Computed values

Within r²SCAN, an O atom (bonded to 2 In and 1 Ga; 3.21 Å from the defect) at interstitial H (charge +1; as a hydroxyl; nearest metals Ga at 2.5 Å, In at 2.8 Å, In at 2.9 Å, In at 3.0 Å and In at 3.0 Å) in amorphous InGaZnO4 of low density (4.75 g/cm³) (remark: such values missed their lab check; a learned potential made the glass; includes a lasting rearrangement of the glass) is found to have a C_Q(¹⁷O) of 3.24 MHz and a quadrupolar asymmetry parameter η_Q of 0.43.